monoclinic diarsenic triselenide, Co(i) | r²SCAN+rVV10 | QTAIM charge of the Co atom with the defect in the +1 charge state 0.62 e | QTAIM charge of the Co atom with the defect in the 0 charge state 0.41 e | QTAIM charge of the Co atom with the defect in the -1 charge state 0.24 e | QTAIM charge of the Co atom with the defect in the -2 charge state 0.31 e
InAlP2 in P-4m2, Co on Al's site | r²SCAN (remark: this charge state isn't settled) | QTAIM charge of the Co atom with the defect in the 0 charge state 0.58 e
hafnium zirconate (HfZrO4) in Cmmm, Co(Hf) | r²SCAN (remark: this charge state isn't settled) | QTAIM charge of the Co atom with the defect in the -1 charge state 1.75 e